Calculated properties

formula	space group	case	method	result
gallium orthoniobate (GaNbO4)	C2/m	+1.5% biaxial strain in the (001) plane, other dimensions held	r2SCAN	mean distance to the nearest neighbour 1.898 Å; shortest distance from O to its first shell of neighbours 1.800 Å; longest distance from O to its first shell of neighbours 2.202 Å
BiCs2LaS4	P2/m	on the lattice of Rb2LaBiS4	r2SCAN	mean distance to the nearest neighbour 2.983 Å; mean distance from the Cs site to its 6 nearest neighbours 3.397 Å